Simulation summary

- L10 CoPt in P4/mmm, Mo substituting for Pt, 1 in 16: SOGGA11 (remark: doubtful) density of electronic states g(E) within roughly 0.4 eV on either side of the Fermi level 1.317 states/eV per atom, spin polarization P close to the Fermi level -52.48 %, net spin magnetic moment per cell 31.37 μB, maximum atom-resolved spin moment 1.838 μB
- trigonal ordered InSe0.875S0.125 in P3m1, neutral Vac_Se defect (site 2 of 7), 48-atom cell, from the pure elements: r²SCAN+D4 (remark: doubtful: it includes the strain energy of another functional's geometry) E_f 2.61 eV
- hexagonal Zr2N2Te in P63/mmc, (11-20) facet, 3.7 Å film: DFT (LDA) ionization potential 5.48 eV
- tetragonal intermetallic ScV4Al8 in I4/mmm, neutral Sc_V defect, 26-atom cell, from the pure elements: DFT (PBEsol) E_f 0.87 eV
- pyrochlore V2Y2O7: DFT (r2SCAN) density of electronic states g(E) within roughly 0.4 eV on either side of the Fermi level 0.231 states/eV per atom, spin polarization P close to the Fermi level 99.96 %, maximum atom-resolved spin moment 0.898 μB
- monoclinic iron cobalt phosphide Fe3CoP4 in Pm, Mn_Co defect, 1 in 4: DFT (PBEsol) (remark: doubtful: the average over energy may be far from the value at the Fermi level itself, and can even change the other way) spin polarization P close to the Fermi level -30.26 %
- tetragonal intermetallic NbAu4 in I4/mmm, (0 0 1) facet, 10.2 Å film: HSEsol (remark: doubtful) vacuum work function 5.14 eV
- monoclinic beryllium cadmium zinc selenide Be3Cd2Zn2Se7 in Cm, As_Se defect (site 2 of 7), 1 in 21: DFT (PBEsol) substitution energy E_sub 2.15 eV
- tetragonal intermetallic RuRh2 in I4/mmm, (0 0 1) facet, 22.7 Å film: r²SCAN+SOC calculated band gap 0.00 eV
- tetragonal intermetallic Ta3VW4 in P4/mmm: PET-OMAD-S (machine-learned potential) enthalpy of formation -0.06 eV atom⁻¹
- tetragonal intermetallic Ni3AgAl4 in P4/mmm, (1 1 0) facet, 4.1 Å film: DFT (LDA) (remark: doubtful: it includes the strain energy of another functional's geometry) surface formation energy 1.77 J/m²
- Sb2WO6 in C2/m: DFT (PBEsol) enthalpy of formation -1.70 eV atom⁻¹
- tetragonal intermetallic Fe6Co in I4/mmm: PBEsol+DMFT maximum PM-phase persistent d-shell moment 2.179 μB, highest instantaneous on-site magnetic moment of the d electrons 2.549 μB
- trigonal Cs2SnCl6 (cesium tin(IV) chloride) in P-3m1, neutral Cs_i defect, 27-atom cell, from the pure elements: DFT (r2SCAN) E_f -0.61 eV
- orthorhombic iron zirconium oxide Fe2ZrO5 in Cmcm: PBEsol+DMFT maximum PM-phase persistent d-shell moment 4.717 μB, highest instantaneous on-site magnetic moment of the d electrons 4.742 μB
- triclinic ordered Mg0.8Zn0.2S0.2Te0.4Se0.4 in P1: DFT (r2SCAN) optical absorption threshold at 10 per micron 3.826 eV, R(589 nm) 17.17 %, 589 nm refractive index 2.415, optical constant k at λ = 589 nm 0.000, 193 nm refractive index 2.185, optical constant k at λ = 193 nm 1.811
- orthorhombic Cs3H2F in Immm, (0 0 1) facet, 6.5 Å film: r²SCAN+D3(BJ)-ATM EA 0.59 eV
- rhombohedral La2SbSe in R-3m, (11-20) facet, 11.1 Å film: vdW-DF-cx vacuum work function 2.76 eV
- RhNi7 in Fm-3m: hybrid DFT (HSE06) (remark: doubtful: the cells may be in different spin or electronic states, so their differences needn't come from the stated change) density of electronic states g(E) within roughly 0.4 eV on either side of the Fermi level 0.370 states/eV per atom, spin polarization P close to the Fermi level -45.73 %, maximum atom-resolved spin moment 1.159 μB
- rhombohedral yttrium scandium indium nitride Y2Sc2In3N7 in R3m, neutral Vac_In defect (site 1 of 3), 42-atom cell: DFT (PBEsol) (remark: doubtful: it relaxed to a cell whose proportions differ from the given one's by over 8%) net spin magnetic moment per cell 1.749 μB, maximum atom-resolved spin moment 0.216 μB
- rhombohedral rhodium copper sulfide Rh3Cu3S8 in R-3m, neutral Rh_Cu defect (4-fold site), 28-atom cell: PBEsol+DMFT maximum PM-phase persistent d-shell moment 0.127 μB, highest instantaneous on-site magnetic moment of the d electrons 1.320 μB
- high-temperature Ru2Ge3, Fe_Ge defect (5-fold site), 1 in 24: DSH (remark: doubtful: the moment doesn't fit the electron count, so bands are partly filled on this k-mesh) calculated energy gap between occupied and unoccupied states 0.000 eV, net spin magnetic moment per cell 5.25 μB, maximum atom-resolved spin moment 4.101 μB
- trigonal hafnium tin sulfide HfSnS4 in P3m1, Nb_Hf defect (site 1 of 2), 1 in 6: vdW-DF2 substitution energy E_sub 2.37 eV
- orthorhombic barium terbium silver telluride BaTbAgTe3 in Cmcm: revPBE0 (remark: not the ground state) calculated widest DOS gap near the Fermi level E_F 2.333 eV, calculated energy gap between occupied and unoccupied states 2.333 eV, maximum atom-resolved spin moment 6.010 μB